First-principles data

Calculations on samarium incorporated on the mercury sublattice (SmHg) in ordered Hg0.5Cd0.5S (#31) (in the growth environment that most promotes this defect) with r²SCAN+rVV10 with HSE06 band edges yield a ΔH_f (E_F = E_VBM + E_g/2) of 0.60 eV.
With r²SCAN+rVV10, we obtain for C4H7LiO2 (#14) a stacking period per layer in the parent crystal of 11.57 Å and a shortest interatomic distance between layers of 2.55 Å.
With r²SCAN+rVV10, we obtain for the (10-1) facet of C6H12N2O6P2Zn2 (#14) (outermost layer H, subsurface a half-occupied layer of C, N and OH, from the bulk band edges) an ionization energy of 6.4 eV.
With r2SCAN, we obtain for Li8NbO6 (#2) an E_form of -2.2 eV per atom.
Calculations on the (100) facet of silver orthothiophosphate (#31) (outermost layer AgS, subsurface AgPS2, from the bulk band edges) with HSE06 yield an electron affinity χ of 3.8 eV.
With r²SCAN with HSE06 band edges, we obtain for a vacant antimony site (VSb) in Ba2LaSbO6 (#148) (remark: further charges may be stable) a (1-/3-) level relative to the valence band maximum of 2.38 eV, a (1-/3-) level's depth below the conduction band minimum of 3.47 eV, a (3-/5-) level relative to the valence band maximum of 2.62 eV and a (3-/5-) level's depth below the conduction band minimum of 3.24 eV.
Calculations on the (101) facet of Y5Al (#123) (outermost layer Y, subsurface Y) with r2SCAN yield a work function Φ of 3.2 eV.
Calculations on the (001) surface of Sc2PdCu (P4/mmm) (ending in half a plane of Pd over Sc) with r2SCAN yield a surface energy of 1.6 J/m².
Calculations on YbCuSi (P63/mmc) with r2SCAN yield an E_form of -0.6 eV per atom.
With r2SCAN, we obtain for a self-trapped hole polaron in Al2Sn(BO3)2F2 (#141) a polaron binding energy of 0.97 eV, an energy level above the valence band maximum of 2.31 eV and a lattice distortion energy of 1.34 eV.
Calculations on the (100) facet of lanthanum hexaboride (#221) (outermost layer B, subsurface 4 B) with r2SCAN yield a work function Φ of 3.7 eV. In the lab, the (100) surface of LaB6 (Pm-3m) shows a work function of 2.6 eV (single crystal, (100) face).
With r2SCAN, we obtain for a neutral vacant iridium site (VIr) in Sc6IrTe2 (#189) (Ir-rich regime) a formation energy of 3.1 eV.